Calculated properties

hybrid DFT (HSE06) gives strontiofluorite (strontium fluoride) (+4.5% shear, axes [001] and [110]) a calculated smallest direct gap of 9.083 eV. PBEsol0 gives Ge2 S1 Se3 (C2) a calculated smallest direct gap of 3.615 eV.